First-principles data

bare Ru(0001) surface relative to the AlN(0001) surface with NH₂ on three quarters of its outermost Al atoms and NH₃ on the remainder, initial uptake of tricarbonyl(trimethylenemethane)ruthenium after the inhibitor acetylacetone (enol) (100 Pa; a layer with a one-molecule gap in each cell wherever it stays), precursor at 10 Pa by transition-state theory on rev-vdW-DF2//r2SCAN+rVV10 (no better than guessing on published processes) (remark: this method missed its lab check on sticking probabilities; first steps on ideal surfaces, not a film's selectivity; this approach missed its lab check on selectivity; uptake on AlN may be too low; uptake on Ru(0001) is rough) => log10(R_Ru(0001)/R_AlN) for uptake at 150 °C 19.3, log10(R_Ru(0001)/R_AlN) for uptake at 250 °C 15.4, log10(R_Ru(0001)/R_AlN) for uptake at 350 °C 12.8